Computed values

DFT (LDA) gives Fe2Mn2N in Cmmm (-0.75% uniaxial deformation along [001]) a magnetic moment per atom of 1.67 Bohr magnetons per atom. PBE+rVV10L gives CoRu3 in Imm2 (-1.5% uniaxial deformation along [010]) a magnetic moment per atom of 0.17 Bohr magnetons per atom.